orthorhombic Au₄In₇Sb (Amm2) was studied in PET-OMAD-S (machine-learned potential) (remark: without LO-TO splitting), where its highest optical phonon frequency at Γ equals 147 cm⁻¹.

rhombohedral MgSnN₂ (R3m) was studied in PET-MAD-S 1.6 (machine-learned potential) (remark: without LO-TO splitting), where its highest optical phonon frequency at Γ equals 698 cm⁻¹.